Calculated properties

crystal; symmetry; case; method; lowest optical phonon frequency at Γ (imaginary shown as negative) [cm-1]
Sc2Te; I4/mmm; -3% biaxial strain in the (001) plane; hybrid DFT (HSE06); 95.44
TiGa2Al3; P-4m2; -; SevenNet-0 (machine-learned potential); 62.65
ZrWSSe3; P3m1; -; rVV10; 19.84
CuC2NH2Br; P-1; +1.2% biaxial strain in the (010) plane; HSE06+D3(BJ); 46.63